Simulation summary

free-standing (201) slab of antipolar orthorhombic (Pbca) ZrO2 with 5 cation layers, indices based on a 10.1 × 5.3 × 5.1 Å unit cell, bare surfaces
functional: PBEsol on r2SCAN+rVV10 geometries
remark: not checked against measurements
energy of the crystal that it was cut from relative to the bulk monoclinic (P21/c) phase: 41.0 meV per cation

freestanding Hf0.5Zr0.5O2 membrane with (001) faces and 4 cation layers, derived from the polar oIII polymorph (Pca2_1), [001] polar axis, layer-by-layer Hf/Zr ordering, O → 2 F exchange on both faces (2 per face per 26 Å²), faces assigned by as-cut polarity
functional: one-shot HSE06 on r2SCAN+rVV10 orbitals and geometries
remark: not checked against measurements
energy of the crystal that it was cut from relative to the bulk monoclinic (P21/c) phase: 66.7 meV per cation